## Sc2Pd2AgAu [No. 38]
DFT-LDA results
remark: doubtful: it includes the strain energy of another functional's geometry
enthalpy of mixing ΔH_mix from the I4mm end members ScPdAg and ScPdAu: -6.149 meV per atom